Simulation summary

## fct CoPt, +1.12% shear strain between [100] and [001]
SevenNet-0 (machine-learned potential) results
E_strain: 0.507 meV per atom
shear stress component: 1.070 GPa